First-principles data

## RuSi<sub>14</sub>H<sub>12</sub> (P3), non-spin-polarized
r2SCAN results
density: 2.03 g/cc
cohesive energy: 3.62 eV atom⁻¹

## Mn2Fe2Rh5Hg3 (Cmme)
r2SCAN results
density: 11.48 g/cc
formation energy ΔE<sub>cp</sub> relative to the most competing phases: 53 meV/atom
cohesive energy: 3.91 eV atom⁻¹
DOS at the Fermi level: 0.44 per eV per atom

## Sr2Pt2Al (C2/c)
r2SCAN results
density: 8.28 g/cc
formation energy ΔE<sub>cp</sub> relative to the most competing phases: -22 meV/atom
cohesive energy: 4.68 eV atom⁻¹
DOS at the Fermi level: 0.27 per eV per atom

## Li<sub>2</sub>CaB<sub>4</sub>C<sub>4</sub> (P2/c)
r2SCAN+rVV10 results
density: 2.38 g/cc
formation energy ΔE<sub>cp</sub> relative to the most competing phases: 37 meV/atom
cohesive energy: 6.00 eV atom⁻¹

## Ba<sub>7</sub>MgIr<sub>8</sub>F<sub>48</sub> (P-1)
r2SCAN results
density: 6.30 g/cc
formation energy ΔE<sub>cp</sub> relative to the most competing phases: 38 meV/atom
cohesive energy: 4.46 eV atom⁻¹

## CaPt<sub>8</sub> (I4/mmm)
r2SCAN results
density: 18.55 g/cc
formation energy ΔE<sub>cp</sub> relative to the most competing phases: 142 meV/atom
cohesive energy: 5.53 eV atom⁻¹
DOS at the Fermi level: 1.08 per eV per atom

## Ba16Ag16Sb15P (Amm2), no spin
HSEsol results
density: 6.59 g/cc

## HfCuGa (F-43m)
r2SCAN results
density: 10.01 g/cc
formation energy ΔE<sub>cp</sub> relative to the most competing phases: 94 meV/atom
cohesive energy: 4.74 eV atom⁻¹
DOS at the Fermi level: 0.04 per eV per atom

## WRe (P2<sub>1</sub>/m)
r2SCAN results
density: 20.03 g/cc
formation energy ΔE<sub>cp</sub> relative to the most competing phases: 46 meV/atom
cohesive energy: 7.72 eV atom⁻¹
DOS at the Fermi level: 0.56 per eV per atom

## La16CoTe15 (Im-3m)
r2SCAN+rVV10 results
density: 6.50 g/cc
formation energy ΔE<sub>cp</sub> relative to the most competing phases: 12 meV/atom
cohesive energy: 5.16 eV atom⁻¹
DOS at the Fermi level: 0.61 per eV per atom

## Na2LiBiO4 (P2/c)
r2SCAN+rVV10 results
density: 5.63 g/cc
formation energy ΔE<sub>cp</sub> relative to the most competing phases: 26 meV/atom
cohesive energy: 3.83 eV atom⁻¹

## BeCN<sub>2</sub> (I-4m2)
r2SCAN results
density: 2.15 g/cc
formation energy ΔE<sub>cp</sub> relative to the most competing phases: 57 meV/atom
cohesive energy: 5.78 eV atom⁻¹

## CuBe3AlO5 (R-3m)
r2SCAN+U results
density: 4.10 g/cc
formation energy ΔE<sub>cp</sub> relative to the most competing phases: 5 meV/atom

## Ni<sub>3</sub>Cr<sub>2</sub>Te<sub>4</sub> (P4<sub>2</sub>/m)
r2SCAN results
density: 7.30 g/cc
formation energy ΔE<sub>cp</sub> relative to the most competing phases: 127 meV/atom
cohesive energy: 3.51 eV atom⁻¹
DOS at the Fermi level: 0.49 per eV per atom

## Na<sub>3</sub>Mg<sub>4</sub>CdOF<sub>11</sub> (Pm)
r2SCAN+rVV10 results
density: 3.78 g/cc
formation energy ΔE<sub>cp</sub> relative to the most competing phases: 58 meV/atom
cohesive energy: 4.55 eV atom⁻¹

## LiNbMoO6 (P-421m)
r2SCAN+rVV10 results
density: 4.86 g/cc
formation energy ΔE<sub>cp</sub> relative to the most competing phases: -4 meV/atom
cohesive energy: 6.02 eV atom⁻¹

## VO2F·H2O (Pc)
r2SCAN+D4 results
density: 2.97 g/cc

## Nb<sub>2</sub>Ge (Pnma)
PBEsol results
density: 8.54 g/cc
formation energy ΔE<sub>cp</sub> relative to the most competing phases: -4 meV/atom
DOS at the Fermi level: 0.41 per eV per atom

## MoPd<sub>2</sub> (C2/m)
r2SCAN results
density: 11.36 g/cc
formation energy ΔE<sub>cp</sub> relative to the most competing phases: 88 meV/atom
cohesive energy: 4.60 eV atom⁻¹
DOS at the Fermi level: 0.75 per eV per atom

## VOF<sub>3</sub> (Cmc2<sub>1</sub>)
r2SCAN+rVV10 results
density: 3.43 g/cc
cohesive energy: 4.97 eV atom⁻¹
observed: VOF3 (phase not stated): density = 2.459 g/cm³ (293 K, pycnometry)

## TlAg<sub>8</sub>Mg<sub>16</sub>Ga<sub>7</sub>S<sub>32</sub> (P-42m)
r2SCANh results
density: 3.46 g/cc

## LaCoO3 (P21/m)
r2SCAN+U results
density: 6.38 g/cc
formation energy ΔE<sub>cp</sub> relative to the most competing phases: 43 meV/atom
observed: LaCoO3 (R-3c): density = 7280 kg/m³ (298 K, theoretical density from lattice constants)

## Ta4IrC3 (P63/mmc)
r2SCAN results
density: 15.78 g/cc
cohesive energy: 8.33 eV atom⁻¹
DOS at the Fermi level: 0.388 per eV per atom

## Fe<sub>2</sub>Be (I4/mcm)
r2SCAN results
density: 6.55 g/cc
formation energy ΔE<sub>cp</sub> relative to the most competing phases: 57 meV/atom
cohesive energy: 4.44 eV atom⁻¹
DOS at the Fermi level: 0.50 per eV per atom

## Li4NBr (P4/mmm)
r2SCAN results
density: 2.59 g/cc
formation energy ΔE<sub>cp</sub> relative to the most competing phases: 40 meV/atom
cohesive energy: 2.93 eV atom⁻¹

## Cu11Mg4Sn4SbPo4Te16 (I-42m)
r2SCAN+rVV10 results
density: 5.97 g/cc
formation energy ΔE<sub>cp</sub> relative to the most competing phases: 57 meV/atom
cohesive energy: 3.23 eV atom⁻¹
DOS at the Fermi level: 0.07 per eV per atom

## SrThPd<sub>6</sub> (P4/mmm)
r2SCAN results
density: 10.75 g/cc
formation energy ΔE<sub>cp</sub> relative to the most competing phases: 58 meV/atom
cohesive energy: 4.74 eV atom⁻¹
DOS at the Fermi level: 0.22 per eV per atom

## Zr<sub>2</sub>CuZn<sub>2</sub>Al (C2/m)
r2SCAN results
density: 6.81 g/cc
formation energy ΔE<sub>cp</sub> relative to the most competing phases: 15 meV/atom
cohesive energy: 4.04 eV atom⁻¹
DOS at the Fermi level: 0.50 per eV per atom

## Li<sub>4</sub>MgZn<sub>2</sub>S<sub>5</sub> (P-4m2)
r2SCAN results
density: 2.66 g/cc
cohesive energy: 3.48 eV atom⁻¹

## Pa4ZrN5 (I4/m)
PBEsol results
density: 12.74 g/cc
formation energy ΔE<sub>cp</sub> relative to the most competing phases: 11 meV/atom
DOS at the Fermi level: 0.56 per eV per atom

## ordered CsDySe<sub>0.5</sub>S<sub>1.5</sub> (R-3m)
r2SCAN+rVV10 results
density: 5.42 g/cc
formation energy ΔE<sub>cp</sub> relative to the most competing phases: 12 meV/atom

## HfNbSi2SbSe (P4/nmm)
r2SCAN results
density: 8.03 g/cc
cohesive energy: 5.30 eV atom⁻¹
DOS at the Fermi level: 0.16 per eV per atom